{"compound": "CaAg intermetallic", "space_group": "Cmcm, no. 63", "system": "(0 0 1) face, 7.0 Å thick", "method": "r2SCAN+rVV10", "remark": "doubtful: it includes the strain energy of another functional's geometry", "surface energy γ [J m⁻²]": 0.84}
{"compound": "rhombohedral antimony tritelluride", "system": "atomically thin sheet, 1-layer-thick film", "method": "r2SCAN+D4", "electron affinity [eV]": 4.16}
{"compound": "(0 1 0) ordered Ge₀.₅Si₀.₅O₂ surface", "space_group": "Cmmm, no. 65", "system": "6.1 Å thick", "method": "HSE06@PBE", "theoretical band gap [eV]": 4.23}
{"compound": "PtCuAl₄ intermetallic", "space_group": "I422, no. 97", "system": "(1 0 0) face, 6.1 Å thick", "method": "DFT-r2SCAN", "work function φ [eV]": 4.45}
{"compound": "1T-titanium diselenide", "space_group": "P3̄m1, no. 164", "system": "substitutional bismuth impurity at the selenium site (Bi_Se), 1/18 substitution", "method": "r2SCAN+D3(BJ)", "a-axis lattice constant [Å]": 3.534, "lattice constant c [Å]": 6.109, "mean distance between the dopant and its 3 nearest neighbours [Å]": 2.937, "relative variation of the volume per atom [%]": 1.005}
{"compound": "MoHfSe₃Te", "space_group": "P3m1, no. 156", "system": "substitutional chromium impurity at the molybdenum site (Cr_Mo), 1/4 substitution", "method": "rev-vdW-DF2", "remark": "doubtful", "density of states N(E) averaged over approximately E_F ± 0.4 eV [states/eV per atom]": 0.459}
{"compound": "sodium aurate (NaAuO₂)", "space_group": "C2/m, no. 12", "system": "(1 0 0) face, 6.0 Å thick", "method": "PBE+D4", "VBM depth below vacuum [eV]": 5.72}
{"compound": "MnFeAl₂Sn₂ intermetallic", "space_group": "P4̄m2, no. 115", "method": "DFT-PBE", "magnetic moment [μB per atom]": 0.37}
{"compound": "CoAg₂Cu intermetallic", "space_group": "P4mm, no. 99", "method": "DFT-PBEsol", "magnetic moment [μB per atom]": 0.43}
{"compound": "(112̄0) ordered Cd₀.₅Zn₀.₅O surface", "space_group": "R3m, no. 160", "system": "5.1 Å thick", "method": "DFT-PBE", "electron affinity [eV]": 4.61}
{"compound": "(1 0 0) ordered Sc₀.₆In₀.₄N surface", "space_group": "C2/m, no. 12", "system": "4.6 Å thick", "method": "HSEsol", "theoretical band gap [eV]": 0.00}
{"compound": "TiAl", "space_group": "P-6m2", "system": "(11-20) surface, 4.3 Å film", "method": "DFT-PBE", "remark": "doubtful: it includes the strain energy of another functional's geometry", "surface energy γ [J m⁻²]": 1.51}